First-principles data

slab of Pca2_1 Hf₀.₅Zr₀.₅O₂(111) in contact on both sides with the (111) surface of short-circuited rhodium electrodes, 6 cation planes thick, ordered alloy, fcc Rh strained to fit the film, abrupt single-domain model, polarization counted from cubic fluorite, with 1/2 H added for each outermost cation at its top interface, at the top electrode / TASK on r2SCAN+rVV10 geometries (remark: the same calculation in r2SCAN+rVV10 missed its lab check; includes any change in the interface's bonding) / switching-induced shift of the electron injection barrier (P away from minus toward the electrode): 0.01 eV
ferroelectric o-phase (Pca21) Hf₀.₅Zr₀.₅O₂ (001) layer between two grounded W (110) contacts, 8 cation planes thick, ordered alloy, bcc W strained to fit the film, abrupt single-domain model, polarization counted from cubic fluorite, with 1/2 O added for each outermost cation at its top interface, at the top electrode / r2SCAN+rVV10 (remark: this method missed its lab check; includes any change in the interface's bonding) / switching-induced shift of the electron injection barrier (P away from minus toward the electrode): 0.18 eV / λ_eff: 0.014 Å